Calculated properties

amorphous In-Ga-Zn oxide (In:Ga:Zn = 3:2:1), In atom (bonded to 5 O at 2.07 to 2.22 Å), defect-free, quenched sample 2 by r2SCAN (remark: such values missed their lab check, which had only other elements; a learned potential made the glass) => ¹¹⁵In C_Q 247 MHz, ηQ 0.20